First-principles data

BiCrAsO$_{6}$ (space group C2) | r2SCAN+U | mean Bader charge (Bi): 2.13 e | mean Bader charge (Cr): 2.08 e | mean Bader charge (As): 2.87 e | mean Bader charge (O): -1.18 e
Rh$_{6}$PtGa (space group C2/m) | DFT (r2SCAN) | mean Bader charge (Rh): -0.06 e | mean Bader charge (Pt): -0.33 e | mean Bader charge (Ga): 0.67 e